uranium dodecaboride (UB12) in No. 225 by r2SCAN meta-GGA => EFG Vzz (B) -0.79 ×10²¹ V/m², boron electric field gradient (EFG) asymmetry parameter 0.94, size of the B NMR quadrupolar coupling CQ 0.774 MHz, max. NQR freq. (B) 0.440 MHz